DFT results

When Ni<sub>2</sub>P in Fm-3m is calculated with r²SCAN, the absorption cross section per unit volume of a small sphere in water from 400 to 700 nm is 24 μm²/μm³ and the absorption cross section per unit volume of a small sphere in water from 700 to 1350 nm is 7.2 μm²/μm³.